With PBEsol, we obtain for Si: the Si(001) surface with 4 O added, structure f13b80 an E − E$_{initial}$ of -1.81 eV.